{"formula": "cubic ordered In0.75Al0.25As", "sg": "P-43m", "case": "substitutional gold on the aluminum site, ordered alloy", "xc": "DD-RSH-CAM", "remark": "spin-orbit coupling matters here, and is left out; may be too deep; less sure for a partly filled d or f shell; a lower state may be missing", "transition level above valence band (0/-1) [eV]": 0.49, "transition level below conduction band (0/-1) [eV]": 0.67}
{"formula": "a-Ni48Al12O40", "case": "quenched from the melt, started from a ferromagnetic spin configuration", "xc": "r2SCAN on PBEsol geometries", "remark": "its elements have begun to separate, so it may depend on the cell's size; this functional tends to overestimate metals' moments; a learned potential made the glass", "density of states at the Fermi level [states/(eV atom)]": 0.36}
{"formula": "aqueous oxidation of the Si-H bond of SiH2(CH3)-H (a cluster model of hydrogen-rich SiC or SiCO) by HO2⁻", "case": "3 more waters included explicitly, 1 mol dm⁻³ etchant, oxidation proceeds stepwise", "xc": "DLPNO-CCSD(T)/CBS//B3LYP-D4 plus ωB97M-V/SMD solvation", "remark": "this method missed its lab check; the change with temperature is unreliable", "log10 of the Eyring rate per bond in s⁻¹ (80 °C, 1 mol/L of etchant)": 0.6}
{"formula": "polar o-phase (Pca21) ZrO2 (001) film with 6 layers of metal ions and vacuum on both sides", "case": "polar c axis, 1 × 2 in-plane cell, 2 OH⁻/H⁺ pairs (OH⁻ added to the positive face, H⁺ to the negative face), Al_Zr and F_O co-doping at 1 and 1 per 53 Å² cell, dopants in the middle layers", "xc": "PBEsol on r2SCAN+rVV10 geometries", "remark": "not checked against measurements; includes a rearrangement of a face", "solution energy (taking up corundum and HF and giving off monoclinic ZrO2 and H2O) [eV per Al]": -0.248}